Computed values

crystal & space group & case & theory & result \\
\hline
ScTa2Ga4 & - & (101)-oriented film, about 13 Å thick (on the ordered crystal's own axes), with In for the outermost Ga & HLE17 & calculated band gap 0.0 eV \\
Nb10Sn7 & P-31m, trigonal & - & r2SCAN & unit-cell parameter a 8.256 Å; unit-cell edge length c 5.654 Å \\
GaAlBi2(110) & I-42d, tetragonal & 4.5 Å film & HSE12 & calculated band gap 1.5 eV \\
CaPb2O2Cl2 & - & neutral O-site vacancy in a sheet, 35-atom cell & r2SCAN+rVV10 & E_vac − E_VBM 4.8 eV \\